initially bare Al(110), then modified (added Cl: 8.9 per nm²), recoil ejection of AlCl2 from the surface, kick along the outward normal to the group AlCl2 as a whole, which has 2 Al-Cl bonds to the surface and whose Al lies 1.66 Å below the highest atom, 0.90 nm² cell at 0 K
functional: r2SCAN meta-GGA
mean length of its Al-Cl bonds to the surface (before the kick): 2.22 Å
mean Al-Cl bond length within the group (before the kick): 2.10 Å
total Bader charge of the group (before the kick): 0.78 e
Bader charge of the kicked Al (before the kick): 2.38 e
mean Bader charge of the Cl bonded to it (before the kick): -0.84 e